Computed values

PBEsol gives NiCuAl (space group P3m1) (remark: doubtful: it includes the strain energy of another functional's geometry) a formation energy of -0.1 eV/atom.

PET-OMat-S+D3(BJ) (machine-learned potential) gives InSbSeTe<sub>2</sub> (space group R3m) (remark: without LO-TO splitting) a highest zone-center phonon of 177 cm-1.